Compound; System; Functional; Remark; Result
Na atom dissolved interstitially in amorphous Nb2O5; Fermi level at the middle of the band gap; DFT-r2SCAN; "not checked against measurements; a learned potential made the glass"; most stable charge state 1 e
amorphous oxide of In and Zn in the atomic ratio 1:3; "Zn atom (bonded to 4 O; 3.35 Å from the defect) (the lower in coupling of 2 such) at an O vacancy holding one H (charge +1; as H on metal; the missing O was bonded to 4 Zn; nearest metals Zn at 1.7 Å, Zn at 2.0 Å, Zn at 2.4 Å, Zn at 2.6 Å and Zn at 3.4 Å)"; LAK on r²SCAN geometries; "such values missed their lab check; a learned potential made the glass; includes a lasting rearrangement of the glass"; quadrupole coupling C_Q of ⁶⁷Zn 12.3 MHz
bare Co(0001) surface; inhibitor layer of butylphosphonic acid (bound by BuPO3H2 → PC4H10O3* + ½ H2), simulation cell cross-section 1.47 nm²; optB88-vdW//r²SCAN+rVV10; r2SCAN+rVV10 missed its lab check on layers' densities and losses; "reaction energy per added molecule (from 0 to 0.7 per nm²) -1.49 eV; reaction energy per added molecule (from 0.7 to 1.4 per nm²) -2.25 eV; reaction energy per added molecule (from 1.4 to 2 per nm²) -2.63 eV; reaction energy per added molecule (from 2 to 2.7 per nm²) -2.10 eV; reaction energy per added molecule (from 2.7 to 3.4 per nm²) -1.72 eV; reaction energy per added molecule (from 3.4 to 4.1 per nm²) -1.86 eV"
electron-impact ion-pair formation from gas-phase TaO2H giving TaO2⁺ and H⁻; -; ωB97M-V//ωB97X-D3(BJ); not checked against measurements; thermochemical threshold energy at 0 K 10.93 eV
the 180° domain wall on (10-10) in wurtzite Al0.167Sc0.417Ga0.417N; the zigzag inversion boundary IDB*, one random arrangement of 216 sites; r²SCAN on r²SCAN+rVV10 geometries; not checked against measurements; "wall energy 178 mJ/m²; mean barrier for the wall to move one step, held flat 277 mJ/m²"
thermal atomic layer deposition of TiAl on the Al-terminated (110) surface of γ-TiAl by sequential exposure to TiBr4 and Al(C2H5)3; doses: 10 Pa for 2 s then 100 Pa for 10 s, with 5 s purges; a mean-field microkinetic model on RPBE//rev-vdW-DF2 (worse than guessing on published processes); "this model missed its lab check; saturation is unsure, as dense layers rebuild the surface; etching, with solid C favoured; that may be false, as this functional puts deposition too far uphill; the amount may depend on the film's assumed reach; the co-reactant alone keeps depositing its own metal; etching may be this functional's error"; "net Al growth per cycle (400 °C) -7.5 atoms/nm²; net Ti growth per cycle (400 °C) -7.5 atoms/nm²"
Mo(110), with half a layer of O in threefold hollows (2×1); N atom (bonded to 2 N, and to 2 Mo of the surface) of intact adsorbed benzotriazole, coverage 0.89 per nm²; PBEsol ΔSCF on r²SCAN+rVV10 geometries; not checked against measurements; core-level N 1s binding-energy shift (relative to N bonded to 2 N in gaseous benzotriazole, after adding the adsorbate-free surface's work function) -0.82 eV
gas-phase reaction TaH → Ta + H; -; ωB97M-V//PBE0-D3(BJ); "not checked against measurements; spin-orbit coupling is treated only roughly; a ground state's spin is unsure"; "bond dissociation enthalpy at 298 K 219.3 kJ/mol; Gibbs energy of reaction at 298 K and 1 bar 195 kJ/mol; Gibbs energy of reaction at 500 K and 1 bar 178 kJ/mol; Gibbs energy of reaction at 700 K and 1 bar 160 kJ/mol"
aqueous reaction of H3PO4 with Zr(OH)3-NH2 (a model cluster for the oxidised surface of zirconium nitride) that breaks the Zr–N bond; extra explicit waters: 3, etchant: 1 M, path: new group binds to the metal first; r²SCAN-D4/SMD//B3LYP-D4; "this method missed its lab check; includes the metal's uptake of water; the metal may hold too few waters"; "Gibbs energy of the reactant complex relative to the separated reactants (25 °C) -118.7 kJ/mol; Gibbs energy of the first transition state relative to the separated reactants (Zr-O forms, 25 °C) -86.9 kJ/mol; Gibbs energy of the first intermediate relative to the separated reactants (with the bond whole and a new group other than water on the metal, 25 °C) -155.1 kJ/mol; Gibbs energy of the second transition state relative to the separated reactants (Zr-O forms, 25 °C) -115.4 kJ/mol; Gibbs energy of the second intermediate relative to the separated reactants (with the bond whole and a new group other than water on the metal, 25 °C) -156.9 kJ/mol; Gibbs energy of the third transition state relative to the separated reactants (Zr-N breaks and H transfer, 25 °C) -113.5 kJ/mol"
N dopant at the O site of amorphous Ga-Zn-O with cation ratio Ga:Zn = 1:1; O site, original bond lengths 1.79 Å (Ga), 1.90 Å (Zn), 1.95 Å (Zn); DD-PBE0; "a learned potential made the glass; not checked against measurements, and a related check on crystals missed; a single hole may be bound too weakly; one site in one model; includes a lasting rearrangement of the glass"; "transition level below conduction band (+1/0) 1.95 eV; transition level above valence band (+1/0) 2.16 eV"
amorphous In-Ga-Zn oxide (In:Ga:Zn = 1:1:2); "Zn atom (neighbours O at 1.92, 1.97, 2.05 and 2.05 Å; H at 1.70 Å; nearest metal In at 2.91 Å; 1.7 Å from the defect) at interstitial H (charge 0; as H on metal; nearest metals Zn at 1.7 Å, Ga at 2.0 Å, Zn at 2.3 Å, Ga at 2.5 Å and Ga at 3.4 Å)"; DFT-r2SCAN; "a learned potential made the glass; the structure isn't a minimum in HSE06; the isotropic part lacks core polarization; this form is never the stable one in HSE06"; "isotropic ⁶⁷Zn hyperfine coupling -45.8 MHz; principal ⁶⁷Zn hyperfine value (smallest in size) -30.2 MHz; principal ⁶⁷Zn hyperfine value (middle in size) -43.7 MHz; principal ⁶⁷Zn hyperfine value (largest in size) -63.5 MHz"
a free-standing (100) film of 6 cation layers cut from polar orthorhombic (Pca21) Hf0.5Zr0.5O2; polar axis c, Hf and Zr in alternate planes, 1×2 cell, bare, doped with 1 Ti for Hf per 51 Å² cell, dopants in the outermost cation layer at the face with the lower vacuum level before doping; r²SCAN+rVV10; not checked against measurements; "mean effective coordination number of Ti 4.3; mean bond length of Ti 1.872 Å; mean Bader charge of Ti 2.24 e; mean change in the bond vectors far from the dopants 0.01 Å"
gaseous Mo(CO)5(PMe3); name: pentacarbonyl(trimethylphosphine)molybdenum; binary-encounter-Bethe (BEB) theory on Hartree-Fock orbitals with an ωB97M-V threshold; "not checked against measurements; Hartree-Fock's electronic state may differ from DFT's"; "total electron-impact ionization cross section at 8 eV 0.208 Å²; total electron-impact ionization cross section at 10 eV 1.36 Å²; total electron-impact ionization cross section at 12 eV 2.58 Å²; total electron-impact ionization cross section at 15 eV 4.47 Å²; total electron-impact ionization cross section at 20 eV 9.40 Å²; total electron-impact ionization cross section at 30 eV 18.7 Å²"
(0001)-oriented β-Si3N4 surface exposing 6.0 Si-H sites/nm² and 6.0 NH sites/nm²; reaction Si-H* + RuO4 → Si-(RuO4·H)*, in-plane cell area 1.50 nm², pressure of the gas 10 Pa; transition-state theory on optB88-vdW//r²SCAN+rVV10; "r2SCAN+rVV10 missed its lab check on sticking probabilities; an electron probably moves on adsorption"; "log10 of the net rate per site in s⁻¹, ignoring competing reactions (150 °C) 3.6; log10 of the net rate per site in s⁻¹, ignoring competing reactions (250 °C) 3.1; log10 of the net rate per site in s⁻¹, ignoring competing reactions (350 °C) 2.8; log10 of the net rate per site in s⁻¹, ignoring competing reactions (450 °C) 2.6"
isolated neutral K–Zr diatomic system; lowest state identified, spin-unrestricted SCF; scalar-relativistic Hartree-Fock; unlike r2SCAN's; "net number of unpaired spins (0.25 Å apart) 3; net number of unpaired spins (0.4 Å apart) 3; net number of unpaired spins (0.45 Å apart) 3; net number of unpaired spins (0.5 Å apart) 3; net number of unpaired spins (0.7 Å apart) 3"
Si dangling bond (backed by two Ge and one Si) with Al in place of the Si near the interface of HfO2/SiO2 on Si0.75Ge0.25(001) strained to Si; depth 0.6 Å in Si0.75Ge0.25, interface 4 = lower (001) Si0.75Ge0.25 face meeting SiO2; DFT-HSE06; one site in one model; "net spin moment (charge state -1) 1 μB; length of the Al atom's shortest bond, to Ge (charge state -1) 2.432 Å; intrinsic atomic orbital (IAO) charge of the Al atom (charge state -1) -0.06 e; largest Hirshfeld spin of one atom, on Al (charge state -1) 0.45 μB"